[r2SCAN] AgAlGe2Sr [I-4m2]: colour parameter L* = 75, redness (a*) = -1, CIELAB b* = -7, chroma (C*_ab) = 7
[r2SCAN+U] Co3Li2O6 [Cc]: electron effective mass for density of states calculations = 23 m0, effective density of states at the conduction band edge at 300 K = 2.8e+21 cm^-3, separation between the lowest conduction band and the next one of the same spin = 0.00 eV, hole mass = 9.5 m0, effective hole mass for density of states calculations = 11 m0, effective valence band density of states (300 K) = 9.7e+20 cm^-3